Task: estimate the DFT (r2SCAN) result for a Te substitutional on Zn in ilmenite-type zinc metagermanate (1/8 substitution).
Answer: substitution energy E_sub 6.28 eV

Task: estimate the LAK result for a Lu substitutional on Mg (4-fold site) in tetragonal magnesium boron nitride (space group P4/mmm) (1/12 substitution) (remark: doubtful: it includes the strain energy of another functional's geometry).
Answer: substitution energy E_sub -0.43 eV

Q: What does DFT-LDA give for S substituting for Se in Sb4SeTe5 (space group R3m) (1 in 4)?
A: The substitution energy E_sub is -0.01 eV.

Q: What does DFT (r2SCAN) give for Te substituting for As in In3AlN3As (space group Pm) (1 in 4)?
A: The substitution energy E_sub is 0.69 eV.

Q: What does DFT (r2SCAN) give for a Fe substitutional on Zn in β-zinc molybdate (1/4 substitution)?
A: The substitution energy E_sub is 0.46 eV.

Q: What does DFT (r2SCAN) give for Pt substituting for In in chalcopyrite AgInSe2 (space group I-42d) (1 in 8)?
A: The substitution energy E_sub is 2.80 eV.

Q: What does BEEF-vdW give for Nb substituting for Sc in rock-salt ScSe (space group Fm-3m) (1 in 16) (remark: doubtful)?
A: The substitution energy E_sub is 2.37 eV.

Task: estimate the SevenNet-0 (machine-learned potential) result for an As substitutional on Se (site 4 of 4) in hexagonal aluminum monoselenide (space group P63mc) (1/24 substitution) (remark: doubtful: it includes the strain energy of another functional's geometry).
Answer: substitution energy E_sub 1.53 eV

Q: What does rVV10 give for a La substitutional on Y in hexagonal YAuO2 (space group P63/mmc) (1/8 substitution) (remark: doubtful: it includes the strain energy of another functional's geometry)?
A: The substitution energy E_sub is 0.57 eV.

Task: estimate the DFT (r2SCAN) result for Pb substituting for Al (next to 6 Al and 6 Mn) in MnAl2 (space group Cmcm) (1 in 24) (remark: not the ground state).
Answer: substitution energy E_sub 2.35 eV

Q: What does DFT-LDA give for Zn substituting for Al (site 1 of 5) in InGa2Al5As8 (space group Cm) (1 in 10) (remark: doubtful: it includes the strain energy of another functional's geometry)?
A: The substitution energy E_sub is 1.19 eV.

Task: estimate the PET-OMAD-S (machine-learned potential) result for a Ge substitutional on C in hexagonal Ta4ZnC2P (space group P-6m2) (1/8 substitution).
Answer: substitution energy E_sub 3.74 eV

Task: estimate the hybrid DFT (HSE06) result for a Mg substitutional on Al (next to 4 As) in monoclinic In3Al2As4Sb (space group C2) (1/6 substitution) (remark: doubtful: it includes the strain energy of another functional's geometry).
Answer: substitution energy E_sub 0.54 eV

Q: What does DFT (PBEsol) give for Co substituting for Cu (next to 8 In and 2 Ni) in NiAgCu2In8 (space group C222) (1 in 6)?
A: The substitution energy E_sub is 0.08 eV.

Task: estimate the r2SCAN+rVV10 result for Ca substituting for Sr (14-fold site) in Sr5Bi2O2 (space group P4/mmm) (1 in 20).
Answer: substitution energy E_sub -0.18 eV

Task: estimate the DFT (r2SCAN) result for an O substitutional on S (site 2 of 2) in monoclinic Y4GaAsS2 (space group P2/m) (1/8 substitution).
Answer: substitution energy E_sub -0.11 eV

Q: What does optB88-vdW give for a Mo substitutional on Nb (site 1 of 2) in trigonal Nb3S4 (space group P-3m1) (1/12 substitution) (remark: doubtful: it includes the strain energy of another functional's geometry)?
A: The substitution energy E_sub is 1.27 eV.

Task: estimate the DFT (PBEsol) result for a Sb substitutional on Ge (site 1 of 5) in monoclinic Sn3Si5C3Ge5 (space group Pm) (1/10 substitution).
Answer: substitution energy E_sub 1.05 eV

Q: What does hybrid DFT (HSE06) give for an Al substitutional on Ga (7-fold site) in monoclinic Ba4Ga2O (space group P21/m) (1/8 substitution) (remark: doubtful: it includes the strain energy of another functional's geometry)?
A: The substitution energy E_sub is 0.43 eV.

Q: What does DFT (r2SCAN) give for Al substituting for Ni in Mg2Ni3B (space group R-3m) (1 in 12)?
A: The substitution energy E_sub is -0.06 eV.

Task: estimate the DFT-LDA result for a Ga substitutional on B in CrB-type tungsten monoboride (1/14 substitution) (remark: doubtful: it includes the strain energy of another functional's geometry).
Answer: substitution energy E_sub 3.10 eV

Q: What does DFT (r2SCAN) give for a Ge substitutional on Al (site 2 of 3) in monoclinic ordered Ga0.625Al0.375Sb (space group Cm) (1/6 substitution) (remark: doubtful)?
A: The substitution energy E_sub is 1.29 eV.

Q: What does PET-OMAD-S (machine-learned potential) give for Y substituting for W in W2B (space group I4/mcm) (1 in 16)?
A: The substitution energy E_sub is 1.91 eV.

Q: What does TM give for a Pb substitutional on Pd in cubic Pd3In (space group Pm-3m) (1/24 substitution) (remark: doubtful: it includes the strain energy of another functional's geometry)?
A: The substitution energy E_sub is -0.27 eV.

Q: What does N12 give for Ta substituting for Ti in Ti2GaN (space group P63/mmc) (1 in 16) (remark: doubtful: it includes the strain energy of another functional's geometry)?
A: The substitution energy E_sub is 0.94 eV.

Task: estimate the PET-MAD-S 1.6 (machine-learned potential) result for a Te substitutional on P (site 4 of 4) in triclinic RuSi4P4 (space group P1) (1/24 substitution).
Answer: substitution energy E_sub 1.78 eV

Task: estimate the DFT (PBEsol) result for a C substitutional on N (next to 3 Al and 1 Sc) in hexagonal ScGaAlN3 (space group P63mc) (1/18 substitution).
Answer: substitution energy E_sub 4.21 eV

Q: What does DFT-LDA give for an As substitutional on Si in monoclinic Ge11Si (space group C2) (1/4 substitution) (remark: doubtful: it includes the strain energy of another functional's geometry)?
A: The substitution energy E_sub is 0.39 eV.

Task: estimate the hybrid DFT (HSE06) result for Pt substituting for Ni in CaNi4Ga8 (space group C2/m) (1 in 8).
Answer: substitution energy E_sub -0.80 eV

Q: What does DFT (PBEsol) give for a Hf substitutional on Nb in tetragonal TiNbSn4 (space group I4/mcm) (1/4 substitution)?
A: The substitution energy E_sub is 0.03 eV.

Q: What does N12 give for a Zn substitutional on Ga (site 1 of 3) in monoclinic Ca3Ga5 (space group P21/m) (1/20 substitution) (remark: doubtful: it includes the strain energy of another functional's geometry)?
A: The substitution energy E_sub is 0.54 eV.

Task: estimate the DFT (PBEsol) result for an O substitutional on P in a sheet of germanium phosphide (1/18 substitution).
Answer: substitution energy E_sub -1.20 eV